First-principles data

CHGNet 0.3.0 (machine-learned potential) predicts that Ir2 Y5 in #15 has a mean atomic volume of 26.3 Å^3/atom.

hybrid DFT (HSE06) gives a neutral Sc interstitial in Sc3ZrO in Pm-3m (35-atom cell, from the pure elements) (remark: doubtful: it includes the strain energy of another functional's geometry) an energy of formation of 3.56 eV.

DFT (r2SCAN) gives the Ag1 Bi1 Mg1 (001) surface in #129 (film thickness 6.9 Å) a work function of 3.61 eV.

hybrid DFT (HSE06) predicts that the (010) surface of PdAuAg4 in C2/m (8.1 Å film) has a theoretical electronic band gap of 0.00 eV.